crystal	space group	theory	theoretical QP gap at the G0W0 level [eV]
ScAlO3 perovskite	Pnma	G0W0@r2SCAN	7.71